DFT results

Within MACE-MPA-0 (machine-learned potential), P at a substitutional site in C [No. 227] (on 1 of 54 sublattice sites) is found to have an energy of substitution of 3.83 eV.